DFT results

formula  space group  case  theory  remark  result
Al2MgO4  R3m, No. 160  (0001) biaxial strain, ε = -0.5%  PBE  -  hole mass (harmonic mean over directions) 1.762 m_e; energy relative to the unstrained cell 0.740 meV/atom; mean in-plane stress, positive in tension -2.142 GPa
Ga4SSe2Te  P3m1, No. 156  -  r2SCAN+D3(BJ)  -  hole mass (harmonic mean over directions) 0.275 m_e
Al3GaO12Zn6  Cm, No. 8  (001) biaxial strain, ε = +1%  PBEsol  -  hole mass (harmonic mean over directions) 1.243 m_e; energy relative to the unstrained cell 1.370 meV/atom; mean in-plane stress, positive in tension 2.286 GPa
Cd5S3Se2  R3m, No. 160  -  r2SCAN  -  hole mass (harmonic mean over directions) 0.339 m_e
HfO8Zr3  Pmm2, No. 25  -  revPBE  doubtful  hole mass (harmonic mean over directions) 1.221 m_e
GeO6SnZn2  R3, No. 146  -  revPBE  -  hole mass (harmonic mean over directions) 2.732 m_e
S2SeSn4Te  Pm, No. 6  -  mBJ  -  hole mass (harmonic mean over directions) 0.402 m_e
CrNaO2  C2/m, No. 12  uniaxial strain ε = +3% along [001]  PBEsol  -  hole mass (harmonic mean over directions) 2.362 m_e; largest spin moment on one atom 2.679 μB; energy relative to the unstrained cell 4.687 meV/atom; uniaxial stress, positive in tension 5.121 GPa
Pb2SeTe  Pm, No. 6  (010) biaxial strain, ε = -3%  PBE  doubtful: the gap is so narrow that the bands may be inverted  hole mass (harmonic mean over directions) 0.113 m_e
AlInP2  P-4m2, No. 115  -  GLLB-SC  -  hole mass (harmonic mean over directions) 0.302 m_e
AlAs5Ga4  R3m, No. 160  -  LAK  -  hole mass (harmonic mean over directions) 0.158 m_e
Sc3GaO6  R3  at 8 GPa  LDA  doubtful  hole mass (harmonic mean over directions) 1.363 m_e